Calculated properties

According to r2SCAN, a configurationally random alloy of SrON [I4/mmm, No. 139] has a formation enthalpy of -1.24 eV atom⁻¹.